Computed values

When HfTiNi2Si2 (Amm2) (+3% biaxial strain in the (001) plane, other dimensions held) is calculated with DFT (LDA) (remark: doubtful: the average over energy may be far from the value at the Fermi level itself, and can even change the other way), the electronic DOS in a window of about ±0.2 eV centered on the Fermi energy is 0.607 states/eV per atom.
We ran GFN1-xTB (tight binding) on Ge3Si4C3 (R3m) (at 1.5 GPa) and found that its electronic DOS in a window of about ±0.2 eV centered on the Fermi energy is 0.118 states/eV per atom.
When W2TiS2Se4 (P3m1) (-3.6% uniaxial strain along [11-20]) is calculated with r2SCAN+rVV10, the electronic DOS in a window of about ±0.2 eV centered on the Fermi energy is 0.226 states/eV per atom.
When LaFeCuAl5 (Imm2) is calculated with DFT-PBEsol, the electronic DOS in a window of about ±0.2 eV centered on the Fermi energy is 0.502 states/eV per atom.
We ran DFT-PBEsol on Ba2CdIn7 (P-4m2) and found that its electronic DOS in a window of about ±0.2 eV centered on the Fermi energy is 0.332 states/eV per atom.
When TiRh2Al5 (Cm) (+1.6% [001] uniaxial strain, lateral dimensions fixed) is calculated with DFT (LDA), the electronic DOS in a window of about ±0.2 eV centered on the Fermi energy is 0.549 states/eV per atom.
We ran rVV10 on ordered Mg0.5Zn0.5Pt3 (Fm-3m) ((111) biaxial strain, ε = -0.8%) and found that its electronic DOS in a window of about ±0.2 eV centered on the Fermi energy is 0.954 states/eV per atom, its energy difference ΔE with respect to the unstrained lattice is 2.147 meV/atom and its direction-averaged in-plane stress σip (positive for tension) is -2.823 GPa.
When Sc5HfLi4 (P4/mmm) is calculated with DFT-HSE06, the electronic DOS in a window of about ±0.2 eV centered on the Fermi energy is 1.029 states/eV per atom.